CdAt2 (P63mc) was studied in rev-vdW-DF2, where its average electron effective mass equals 0.11 m_e. Within SevenNet-0+D3(BJ) (machine-learned potential), Rb2SnSb2 (Ibam) is found to have a lowest optical phonon frequency at Γ (imaginary shown as negative) of 36.17 cm⁻¹. Within DFT (r2SCAN), KCrO2 (C2/m) is found to have a net magnetic moment μ of 0.00 μB per atom. Within DFT (PBEsol), MoFe2Pt3 (P4/mmm) (-2.4% biaxial strain in the (001) plane) (remark: doubtful) is found to have an energy relative to the unstrained structure of 21.75 meV per atom.